BiSb3Se4Te2 (Pm, No. 6), sheet, 1L nanosheet
functional: PBE+D3(BJ)
mean NN distance: 2.848 Å
thickness excluding van der Waals radii: 7.246 Å
lattice parameter along the a axis: 4.108 Å
unit-cell parameter b: 7.128 Å